First-principles data

Within r2SCAN-D4//ωB97X-D3(BJ), the gas-phase oxidative addition MoCp2 + CH4 → MoH(CH3)Cp2 (remark: the same calculation in ωB97M-V missed its lab check on activation energies) is found to have an activation enthalpy at 298 K (from separated reactants, singlet path) of 47.9 kJ/mol. Within RPBE, the Σ29 (730)[001] symmetric tilt grain boundary in fcc Rh (remark: the same calculation in r2SCAN missed its lab check) is found to have a grain boundary energy of 1.462 J/m². Within CCSD(T)//ωB97X-D3(BJ), the gas-phase ion-pair dissociation e⁻ + ClNO → NCl⁺ + O⁻ + e⁻ (remark: not checked against measurements) is found to have a thermochemical threshold energy at 0 K of 14.64 eV. Within DFT (r2SCAN), an O atom (bonded to 2 In, 1 Ga and 1 Zn; 2.76 Å from the defect) at an O vacancy holding two H (charge 0; as two H on metals; the missing O was bonded to 3 In and 1 Ga; nearest metals Ga at 1.9 Å, In at 2.3 Å, In at 2.3 Å, In at 2.4 Å and In at 3.5 Å) in amorphous 5:1:3 indium-gallium-zinc oxide (remark: such values missed their lab check; a learned potential made the glass) is found to have a quadrupole coupling C_Q of ¹⁷O of 1.97 MHz and a field-gradient asymmetry η of 0.13. Within transition-state theory on optB88-vdW//r2SCAN+rVV10, the reaction MoF6 → MoF5* + F* on bare Ru(0001) (1.01 nm² cell, gas at 10 Pa) (remark: r2SCAN+rVV10 missed its lab check on sticking probabilities) is found to have a Arrhenius activation energy of the reaction from the adsorbed state (250 °C) of 0.03 eV, a log10 of the rate constant of the reaction from the adsorbed state in s⁻¹ (250 °C) of 12.4, a log10 of the reverse rate constant in s⁻¹ (250 °C) of 6.4 and a log10 of the reaction probability per collision (250 °C) of 0.0. The reaction Si-Si + H2O → Si-OH + H-Si of one molecule with one Si-Si bond in silicon-rich amorphous SiN:H containing 13 at.% hydrogen (modeled as Si52N56H16) (at one representative 2.5 Å bond, attacked Si coordinated to 3 N and 1 Si, leaving Si coordinated to 3 N and 1 Si at 81°, 109° and 133° to that bond) was studied in rev-vdW-DF2 on r2SCAN+rVV10 geometries (remark: barely checked against measurements; the glass is a bond-switching model; probably about 0.2 eV too low, to judge by coupled cluster on molecules; the attacked bond doesn't fully break), where its transition-state energy (relative to the free gas and the empty glass) equals 1.56 eV and its activation barrier (from the molecule's lowest state beside the bond) equals 2.24 eV. Within r2SCAN+rVV10, Si0.5Ge0.5(100)-(2×1) with one Cl per dimer atom, after substituting F for 4.9 Cl per nm² (in-plane supercell area: 1.23 nm2) (remark: a rebuilt layer, which a real surface needn't reach; one random arrangement of the alloy) is found to have a number of broken back bonds in the cell of 5. Within ωB97M-V//ωB97X-D3(BJ), gaseous Ta(SiMe3)F3 (name: trifluoro(trimethylsilyl)tantalum) (remark: not checked against measurements) is found to have an adiabatic ionization energy of 6.61 eV.